1. Zr6HfMg (space group P4/mmm): r2SCAN meta-GGA electrons per atom (filled shells, Hf 5d) 2.9, band centre from the Fermi level (filled shells, Hf 5d) -1.50 eV, electrons per atom (filled shells, Zr 4d) 3.2, band centre from the Fermi level (filled shells, Zr 4d) -1.35 eV